Calculated properties

| formula | symmetry | case | theory | remark | computed smallest direct gap [eV] |
|---|---|---|---|---|---|
| trigonal Mg1 Pb1 Sn1 Te3 | P3m1 | - | PBEsol | doubtful: the gap is so narrow that the bands may be crossed or inverted | 0.598 |
| monoclinic Cs$_{2}$U$_{2}$O$_{7}$ (caesium diuranate) | C2/m | +1.5% biaxial strain in the (001) plane | HSE06 | - | 3.548 |
| triclinic C$_{15}$H$_{26}$O$_{3}$S | P1 | at 0.5 GPa | sX-LDA | - | 5.520 |
| monoclinic Bi1 O3 Sc1 | Cc | at 5 GPa | HSEsol | - | 3.724 |
| CdZn5S4Te2 | R3 | - | vdW-DF-cx | - | 1.221 |
| monoclinic Ge1 S4 Se2 Sn2 | C2/m | on the lattice of HfSn2S4Se2 | rev-vdW-DF2 | - | 0.731 |
| Ti3PtS8 | R-3m | +4.5% biaxial strain in the (0001) plane | vdW-DF-C09 | - | 0.303 |
| trigonal Hf2 S6 Se4 Sn3 | P3m1 | at 1 GPa | LDA | - | 1.109 |